At the PBEsol level, the (110) surface of AgBiSF2 [Cmcm] (11.0 Å film) (remark: doubtful: the cells may differ in a second way, such as a distortion that only some of them made, so their differences needn't come from the stated change) shows a surface energy of 0.25 J/m².

According to PET-MAD-S 1.6+D3(BJ) (machine-learned potential), the (100) surface of Fr2SnI4 [I4/mmm] (9.2 Å film) has a surface energy of 0.20 J/m².

At the BEEF-vdW level, the (0001) face of AuPt$_{2}$Sn$_{4}$ [R$\bar{3}$m] (9.2 Å film) (remark: doubtful: it includes the strain energy of another functional's geometry) shows a surface energy of 0.69 J/m².

At the BEEF-vdW level, the (0 0 1) face of AsAuBi [P2$_{1}$3] (9.8 Å film) (remark: doubtful: it includes the strain energy of another functional's geometry) shows a surface energy of 0.37 J/m².

At the r2SCAN level, the (10-10) surface of SrIn5 [P6/mmm] (13.4 Å film) shows a surface energy of 0.64 J/m².

According to HSE06, the (11-20) surface of La3Bi2Te [P-3m1] (6.9 Å film) (remark: doubtful: it includes the strain energy of another functional's geometry) has a surface energy of 0.90 J/m².

According to PET-OMat-S (machine-learned potential), the (1 1 0) face of MgSc$_{4}$Y [P4/mmm] (9.4 Å film) has a surface energy of 0.93 J/m².

According to r2SCAN, the (0 0 1) face of Co$_{4}$Ir$_{3}$ [I4/mmm] (12.2 Å film) has a surface energy of 2.91 J/m².

At the HISS+SOC level, the (110) surface of TaN [I41md] (5.1 Å film) (remark: doubtful: it includes the strain energy of another functional's geometry) shows a surface energy of 3.47 J/m².

At the r2SCAN level, the (1 1 0) face of Mg$_{4}$Pt$_{5}$Ti [P4/mmm] (4.1 Å film) shows a surface energy of 1.53 J/m².

At the PBEsol level, the (0 1 0) face of O$_{3}$SiZn [Pnc2] (7.2 Å film) shows a surface energy of 0.78 J/m².

According to LDA, the (11-20) surface of BaNiGe2 [R-3m] (8.1 Å film) (remark: doubtful: it includes the strain energy of another functional's geometry) has a surface energy of 0.92 J/m².

According to r2SCAN+SOC, the (0 1 0) face of Ba$_{5}$Ca [Amm2] (8.5 Å film) (remark: doubtful: it includes the strain energy of another functional's geometry) has a surface energy of 0.35 J/m².

At the PBEsol level, the (1 1 1) face of L12 Cu$_{3}$Zn (4.2 Å film) shows a surface energy of 1.42 J/m².

At the LDA level, the (1 0 0) face of Nb$_{2}$Pd [I4/mcm] (9.5 Å film) (remark: doubtful: it includes the strain energy of another functional's geometry) shows a surface energy of 2.19 J/m².

According to PBEsol, the (100) surface of Mg4RhCu [I422] (9.5 Å film) has a surface energy of 1.37 J/m².

According to LDA, the (0 1 0) face of Cd$_{2}$CuGaS$_{4}$ [Cm] (9.7 Å film) (remark: doubtful: it includes the strain energy of another functional's geometry) has a surface energy of 0.46 J/m².

At the HSE06 level, the (0 0 1) face of AuY$_{2}$ [Pnma] (13.3 Å film) (remark: doubtful: it includes the strain energy of another functional's geometry) shows a surface energy of 1.18 J/m².

At the PBEsol level, the (0001) face of MnPt$_{3}$Sb$_{8}$ [R$\bar{3}$] (11.1 Å film) (remark: not the ground state) shows a surface energy of 1.06 J/m².

According to PBEsol, the (11$\bar{2}$0) face of La$_{2}$PdPt [R$\bar{3}$m] (6.3 Å film) has a surface energy of 1.12 J/m².

According to r2SCAN+SOC, the (0 0 1) face of AsTi [P2$_{1}$3] (10.0 Å film) (remark: doubtful: it includes the strain energy of another functional's geometry) has a surface energy of 1.12 J/m².

At the vdW-DF-C09 level, the (10$\bar{1}$0) face of Hf$_{2}$Mo$_{3}$N$_{6}$Zr [P$\bar{6}$2m] (8.8 Å film) (remark: doubtful: it includes the strain energy of another functional's geometry) shows a surface energy of 2.76 J/m².

At the PBEsol level, the (1 0 1) face of Co$_{2}$Fe$_{6}$N [I4/mmm] (16.5 Å film) shows a surface energy of 2.75 J/m².

According to HSE06, the (1 0 0) face of GaRhSr [P4/nmm] (17.4 Å film) (remark: doubtful: it includes the strain energy of another functional's geometry) has a surface energy of 1.01 J/m².

According to r2SCAN, the (1 1 0) face of Ir$_{5}$MoTi$_{4}$ [P4/mmm] (8.1 Å film) has a surface energy of 2.55 J/m².

According to PET-OMat-S (machine-learned potential), the (11$\bar{2}$0) face of GaNiTa [P$\bar{6}$m2] (8.2 Å film) has a surface energy of 2.00 J/m².

At the EAM (force field) level, the (0 0 1) face of Cu$_{8}$Fe [I4/mmm] (3.5 Å film) (remark: not the ground state) shows a surface energy of 1.60 J/m².

At the PET-OMat-S (machine-learned potential) level, the (010) surface of GaAlB2P4 [Cm] (7.0 Å film) shows a surface energy of 0.87 J/m².

According to PET-OMat-S (machine-learned potential), the (1 1 0) face of Al$_{2}$MnTi [P4/mmm] (5.9 Å film) has a surface energy of 1.66 J/m².

At the WC level, the (0 0 1) face of NbSi [P2$_{1}$3] (5.0 Å film) (remark: doubtful: it includes the strain energy of another functional's geometry) shows a surface energy of 2.06 J/m².

At the PET-OMat-S (machine-learned potential) level, the (1 0 1) face of Fe$_{5}$Ir [P4/mmm] (8.0 Å film) shows a surface energy of 2.53 J/m².

According to r2SCAN, the (001) surface of Ta6RhPt5 [Immm] (11.8 Å film) has a surface energy of 2.77 J/m².